crystal, symmetry, system, method, result
AgIn0.35Ga0.65Te2, I-42d, random alloy, r2SCAN+rVV10, mixing energy 2.9 meV/atom; interaction parameter 0.051 eV per shared site; density 5.96 g/cm³; volume above Vegard's law 0.0 %
Y2Mo1.5Mn0.5O7, Fd-3m, statistically disordered mixed crystal, r2SCAN+U, mixing energy -6.6 meV/atom; interaction parameter -0.195 eV per shared site; net spin moment 0.41 μB/atom; density 5.70 g/cm³; volume above Vegard's law 1.3 %
PbxSn1−xSe (x = 0.933), Fm-3m, statistically disordered mixed crystal, r2SCAN+rVV10, mixing energy 1.1 meV/atom; interaction parameter 0.035 eV per shared site; density 8.08 g/cm³; volume above Vegard's law 0.1 %
CrxMn1−xSi (x = 0.25), P2_13, statistically disordered mixed crystal, r²SCAN, mixing energy 0.7 meV/atom; interaction parameter 0.008 eV per shared site; net spin moment 0.88 μB/atom; density 5.76 g/cm³; volume above Vegard's law -0.7 %
CoxFe1−xB (x = 0.25), Pnma, statistically disordered mixed crystal, r²SCAN, mixing energy 26.8 meV/atom; interaction parameter 0.286 eV per shared site; density 7.01 g/cm³; volume above Vegard's law 0.1 %
La2NiPt0.5Mn0.5O6, P2_1/c, statistically disordered mixed crystal, r2SCAN+U, mixing energy 5.4 meV/atom; interaction parameter 0.215 eV per shared site; net spin moment 0.35 μB/atom; density 7.65 g/cm³; volume above Vegard's law 0.2 %
CdSe1−xSx (x = 0.371), F-43m, statistically disordered mixed crystal, r2SCAN+rVV10, mixing energy 3.4 meV/atom; interaction parameter 0.029 eV per shared site; density 5.33 g/cm³; volume above Vegard's law -0.1 %
Pt1−xRhx (x = 0.5), Fm-3m, statistically disordered mixed crystal, r²SCAN, mixing energy -15.6 meV/atom; interaction parameter -0.062 eV per shared site; density 17.05 g/cm³; volume above Vegard's law 0.1 %
TixSn1−xS2 (x = 0.5), Fd-3m, statistically disordered mixed crystal, r²SCAN, mixing energy 45.3 meV/atom; interaction parameter 0.543 eV per shared site; density 3.72 g/cm³; volume above Vegard's law 1.4 %
Ge0.973C0.027, Fd-3m, random alloy, r²SCAN, mixing energy 63.2 meV/atom; interaction parameter 2.381 eV per shared site; density 5.33 g/cm³; volume above Vegard's law 0.0 %
MgxZn1−xWO4 (x = 0.25), P2/c, statistically disordered mixed crystal, r²SCAN, mixing energy -0.2 meV/atom; interaction parameter -0.006 eV per shared site; density 7.66 g/cm³; volume above Vegard's law 0.0 %
GaxMo1−xAs (x = 0.933), F-43m, statistically disordered mixed crystal, r²SCAN, mixing energy 27.1 meV/atom; interaction parameter 0.873 eV per shared site; net spin moment 0.07 μB/atom; density 5.32 g/cm³; volume above Vegard's law 0.3 %
AgGaTeS, I-42d, statistically disordered mixed crystal, r2SCAN+rVV10, mixing energy 35.6 meV/atom; interaction parameter 0.284 eV per shared site; density 5.53 g/cm³; volume above Vegard's law -0.4 %
CuAlxIn1−xS2 (x = 0.625), I-42d, statistically disordered mixed crystal, r²SCAN, mixing energy 9.2 meV/atom; interaction parameter 0.157 eV per shared site; density 4.02 g/cm³; volume above Vegard's law 0.0 %
Pd0.254Cu0.746, Fm-3m, random alloy, r²SCAN, mixing energy -65.2 meV/atom; interaction parameter -0.344 eV per shared site; net spin moment 0.00 μB/atom; density 9.95 g/cm³; volume above Vegard's law 1.2 %
(BaxSr1−x)2CuO3 (x = 0.1), Immm, statistically disordered mixed crystal, r²SCAN, mixing energy 7.4 meV/atom; interaction parameter 0.245 eV per shared site; net spin moment 0.00 μB/atom; density 5.57 g/cm³; volume above Vegard's law 0.1 %
TaxHo1−xB2 (x = 0.5), P6/mmm, statistically disordered mixed crystal, r²SCAN, mixing energy -81.8 meV/atom; interaction parameter -0.982 eV per shared site; density 10.54 g/cm³; volume above Vegard's law -2.1 %
Bi2Te0.733Se2.267, R-3m, random alloy, r2SCAN+rVV10, mixing energy 11.4 meV/atom; interaction parameter 0.103 eV per shared site; density 7.49 g/cm³; volume above Vegard's law 0.5 %
CaxY1−xVO3 (x = 0.5), Pnma, statistically disordered mixed crystal, r2SCAN+U, mixing energy -4.1 meV/atom; interaction parameter -0.082 eV per shared site; net spin moment 0.30 μB/atom; density 4.93 g/cm³; volume above Vegard's law -0.2 %
CdxMg1−xGeAs2 (x = 0.375), I-42d, statistically disordered mixed crystal, r2SCAN+rVV10, mixing energy -0.3 meV/atom; interaction parameter -0.005 eV per shared site; density 4.72 g/cm³; volume above Vegard's law 0.0 %
GaxFe1−xAs (x = 0.625), F-43m, statistically disordered mixed crystal, r²SCAN, mixing energy 35.7 meV/atom; interaction parameter 0.305 eV per shared site; density 5.17 g/cm³; volume above Vegard's law 1.3 %
Al1−xRhx (x = 0.508), Fm-3m, statistically disordered mixed crystal, r²SCAN, mixing energy -665.8 meV/atom; interaction parameter -2.664 eV per shared site; density 7.75 g/cm³; volume above Vegard's law -4.9 %
Co2Fe0.75V0.25Al, Fm-3m, statistically disordered mixed crystal, r²SCAN, mixing energy 6.4 meV/atom; interaction parameter 0.137 eV per shared site; net spin moment 1.06 μB/atom; density 7.24 g/cm³; volume above Vegard's law 0.2 %
AlxMn1−xAs (x = 0.867), F-43m, statistically disordered mixed crystal, r²SCAN, mixing energy 22.6 meV/atom; interaction parameter 0.391 eV per shared site; net spin moment 0.27 μB/atom; density 3.82 g/cm³; volume above Vegard's law 0.1 %